Q: What does r2SCAN+rVV10 give for rhombohedral Li₂VF₆ (R3̄)?
A: The theoretical energy band gap is 0.82 eV.

Task: estimate the r²SCAN result for hexagonal InGaS₃ (P6₁).
Answer: crystallographic density D_x 3.89 g/cm³, signed distance to the hull of all other phases (positive above) -9 meV per atom and crystal binding energy relative to isolated atoms 3.60 eV per atom

Q: What does PBE0 give for triclinic Ba₇Ca₈Cu(O₂)₁₆ (P1)?
A: The heat of formation is -1.80 eV per atom.

Task: estimate the r2SCAN, against HSE06's band edges result for a P(S) center in rhombohedral Cu₄TiS₄ (R3m).
Answer: distance of the deepest charge transition level from the closer band edge 0.55 eV

Q: What does r²SCAN give for rhombohedral PdHf₈Ge₄Te₈ (R3̄m)?
A: The volume per atom is 24.9 Å³ per atom.

Q: What does PET-MAD, by classical dynamics at 300 K give for cubic Ni₂BeSi (Fm3̄m) (temperature: 1600)?
A: The α_L(300 K) from MD with a universal MLIP is 15.7 ppm/°C.

Task: estimate the r2SCAN+rVV10 result for cubic MoIn₂₆P₂₇ (F4̄3m).
Answer: max. atomic moment 0.56 μ_B, μ_0M_s 0.00 T and lowest energy among non-FM spin configurations, referenced to FM -3 meV per magnetic atom

Task: estimate the r²SCAN result for orthorhombic Nb₂MoCN₂ (Amm2).
Answer: magnetic moment per atom 0.00 μ_B/atom

Q: What does HSE06+D3 give for tetragonal ordered Cd₀.₅Zn₀.₅Se (P4̄m2)?
A: The magnetic moment per atom is 0.00 μ_B/atom.

Task: estimate the r²SCAN result for monoclinic CuIn₁₇Sb₆S₃₆(100) (Pm) (remark: perhaps lowered by a distortion).
Answer: surface energy γ 0.29 J m⁻²

Task: estimate the r²SCAN result for monoclinic Ta₂Nb₃Te₄(101̄) (C2/m).
Answer: work function 4.06 eV

Task: estimate the r²SCAN result for orthorhombic dipotassium disilicate (K₂Si₂O₅) (Pccn).
Answer: weighted surface energy of the Wulff shape 0.57 J m⁻², percentage area of the main crystallographic form in the equilibrium habit 54 %, flatness of the Wulff polyhedron 1.07, elongation of the equilibrium morphology 2.54, equilibrium crystal shape (ECS) sphericity Ψ 0.82 and formation energy of a 5-nanometer particle -2.616 eV per atom